Simulation summary

Compound; Symmetry; Case; Functional; Remark; Result
Aurivillius-phase SrBi2Ta2O9; Cmc21; Mg at an interstitial site; DD-RSH-CAM; "a lower state may be missing; this method missed its lab check"; "E(0/2+) - E_VBM 4.02 eV; E_CBM - E(0/2+) 0.42 eV"
cristobalite-like GeSe2; I-42d; Pd at an interstitial site; G₀W₀@r2SCAN + r2SCAN+rVV10 relaxation energies; "a lower state may be missing; less sure for a partly filled d or f shell; a charge may not be stable; not converged with the cell's size; not checked against measurements"; E(1+/2+) - E_VBM 0.11 eV
cubic In2O3; -; O vacancy defect complexed with N replacing O, spin-polarized, total moment 1 μB at charge state +2 and 0 μB at charge state +1, not the lowest-energy structure but a metastable one at charge state +1; r2SCAN; "one charge is never the lowest (negative U); this method missed its lab check"; "E(1+/2+) - E_VBM 0.53 eV; E_CBM - E(1+/2+) 1.13 eV"
α-quartz SiO2; P3221; Mg replacing Si complexed with F replacing O, net spin moment: 0 μB for charge +1, 1 μB for charge 0; DD-r2SCAN; it has rearranged away from the named sites; "E(0/1+) - E_VBM 2.46 eV; donor ionization energy (0/1+) 8.12 eV"